Within the Boltzmann equation for a metal (r2SCAN, scaled by Ziman's formula, with PBEsol's spin-orbit correction), BiIn3Te2 (space group P-3m1) (spin-orbit: if heavy) is found to have a ρ_ph(77 K) from Ziman's resistivity formula of 7.12 uOhm cm.
HfSiAs (space group P4/nmm) (spin-orbit: if heavy) was studied in the Boltzmann equation for a metal (r2SCAN, scaled by Ziman's formula, with PBEsol's spin-orbit correction), where its ρ_ph(77 K) from Ziman's resistivity formula equals 2.63 uOhm cm.